DFT results

crystal & space group & case & theory & remark & result \\
\hline
SrV2O4 & Pmmn & - & r2SCAN+U and HSE06 & has imaginary modes & ion-clamped dielectric constant 4.09; n 2.02; birefringence 0.277; below-gap reflectance 0.114; electronic contribution to the polarizability 10.9 Å³ per formula unit; maximum polar-mode LO frequency ωLO 681 cm-1 \\
Ba3Sc2O5Te & #123 & at 600 kelvin & r²SCAN & - & cutoff frequency for 50% of the phonon heat transport 62 cm-1; cutoff frequency for 90% of the phonon heat transport 320 cm-1 \\
Cu2O & #227 & electrons in the conduction band & HSE06 with spin–orbit coupling & - & thermoelectric power (TEP) at 300 K with doping of 1e+18 per cubic centimetre -493 μV K⁻¹; thermoelectric power (TEP) at 300 K with doping of 1e+19 per cubic centimetre -297 μV K⁻¹; thermoelectric power (TEP) at 300 K with doping of 1e+20 per cubic centimetre -123 μV K⁻¹; thermoelectric power (TEP) at 300 K with doping of 1e+21 per cubic centimetre -30 μV K⁻¹ \\
CaBiO3 & #146 & hole carriers & HSE06 with spin–orbit coupling & - & thermoelectric power (TEP) at 300 K with doping of 1e+18 per cubic centimetre 700 μV K⁻¹; thermoelectric power (TEP) at 300 K with doping of 1e+19 per cubic centimetre 501 μV K⁻¹; thermoelectric power (TEP) at 300 K with doping of 1e+20 per cubic centimetre 304 μV K⁻¹; thermoelectric power (TEP) at 300 K with doping of 1e+21 per cubic centimetre 111 μV K⁻¹ \\